Simulation summary

PtPdSi2 (Pmn21), on the lattice of PtNiSi2 / PBEsol / density of states within about 0.2 eV of the Fermi level: 0.218 states/eV per atom
Ba2ZnGeO5 (Pmm2) / SCAN / density of states within about 0.2 eV of the Fermi level: 0.102 states/eV per atom
ThB6 (Pm-3m), +1.6% biaxial strain in the (001) plane / PBEsol / density of states within about 0.2 eV of the Fermi level: 0.233 states/eV per atom / energy relative to the unstrained cell: 8.498 meV/atom / mean in-plane stress, positive in tension: 8.414 GPa
CaAu2Cd (Fm-3m), on the lattice of CaPd2Cd / PBEsol / density of states within about 0.2 eV of the Fermi level: 0.363 states/eV per atom / mean Fermi velocity: 9.881 10⁵ m/s / shear modulus (Hill average): 30.49 GPa / Young's modulus (Hill average): 84.83 GPa / elastic constant C11: 143.4 GPa / elastic constant C12: 123.2 GPa
SrMgVO4 (I4mm) / optB88-vdW / density of states within about 0.2 eV of the Fermi level: 0.330 states/eV per atom / spin polarisation near the Fermi level: 83.97 % / largest spin moment on one atom: 0.769 μB
Sr2TiFeO6 (Fm-3m), on the lattice of Sr2HfFeO6 / LDA / density of states within about 0.2 eV of the Fermi level: 0.298 states/eV per atom / spin polarisation near the Fermi level: 10.16 % / largest spin moment on one atom: 2.947 μB
BiO2 (P42/mnm) / r2SCAN / density of states within about 0.2 eV of the Fermi level: 0.360 states/eV per atom
BaMnPbBi (Imm2), +1.2% uniaxial strain along [001] / PBEsol / density of states within about 0.2 eV of the Fermi level: 0.616 states/eV per atom / largest spin moment on one atom: 3.949 μB
WMoP2As2 (Cm), +2% biaxial strain in the (100) plane / r2SCAN / density of states within about 0.2 eV of the Fermi level: 0.181 states/eV per atom / energy relative to the unstrained cell: 13.25 meV/atom / mean in-plane stress, positive in tension: 6.605 GPa
W2TaN3 (P-6m2) / rSCAN / density of states within about 0.2 eV of the Fermi level: 0.442 states/eV per atom
rock-salt TiN (Fm-3m) / LDA (VWN) / density of states within about 0.2 eV of the Fermi level: 0.404 states/eV per atom
NbTi3Si2Ge2 (Pmmm), at 2.5 GPa / LDA / density of states within about 0.2 eV of the Fermi level: 0.606 states/eV per atom
Sr2TiBiO6 (P4/mmm) / LDA / density of states within about 0.2 eV of the Fermi level: 0.092 states/eV per atom / shear modulus (Hill average): 78.48 GPa / Young's modulus (Hill average): 202.5 GPa / elastic constant C11: 269.0 GPa / elastic constant C12: 135.7 GPa / elastic constant C13: 82.41 GPa
CoMoGe2 (P21), +2% uniaxial strain along [010], other dimensions held / PBEsol / density of states within about 0.2 eV of the Fermi level: 0.880 states/eV per atom / energy relative to the unstrained cell: 4.696 meV/atom / uniaxial stress, positive in tension: 5.798 GPa
Li2Sn2C3 (R3m) / PBE+D3 / density of states within about 0.2 eV of the Fermi level: 0.339 states/eV per atom
NbMoAl6 (P-6m2), at 2.5 GPa / PBE / density of states within about 0.2 eV of the Fermi level: 0.634 states/eV per atom
B2 NiAl, -0.5% biaxial strain in the (001) plane / PBE / density of states within about 0.2 eV of the Fermi level: 0.424 states/eV per atom / mean Fermi velocity: 7.258 10⁵ m/s / energy relative to the unstrained cell: 0.204 meV/atom / mean in-plane stress, positive in tension: -0.510 GPa
MnFePt6 (Fm-3m) / r2SCAN / density of states within about 0.2 eV of the Fermi level: 0.683 states/eV per atom / spin polarisation near the Fermi level: -0.17 % / shear modulus (Hill average): 87.48 GPa / Young's modulus (Hill average): 233.5 GPa / elastic constant C11: 315.0 GPa / elastic constant C12: 195.1 GPa
TaWC2 (Pmm2) / PBE / density of states within about 0.2 eV of the Fermi level: 0.625 states/eV per atom / mean Fermi velocity: 3.620 10⁵ m/s
HfTaSe4 (P2/m) / LDA (VWN) / density of states within about 0.2 eV of the Fermi level: 0.361 states/eV per atom
RuNiGe2 (P21), +3% biaxial strain in the (010) plane, other dimensions held / AM05 (remark: doubtful) / density of states within about 0.2 eV of the Fermi level: 0.243 states/eV per atom
InGaNAs (P3m1), +1% biaxial strain in the (11-20) plane / PBEsol / density of states within about 0.2 eV of the Fermi level: 0.111 states/eV per atom / energy relative to the unstrained cell: 1.513 meV/atom / mean in-plane stress, positive in tension: 1.550 GPa
SnSi2CGe2 (Imm2), +0.8% uniaxial strain along [010] / PBE / density of states within about 0.2 eV of the Fermi level: 0.014 states/eV per atom / energy relative to the unstrained cell: 0.632 meV/atom / uniaxial stress, positive in tension: 1.281 GPa
TaVS5 (I4mm) / r2SCAN / density of states within about 0.2 eV of the Fermi level: 0.554 states/eV per atom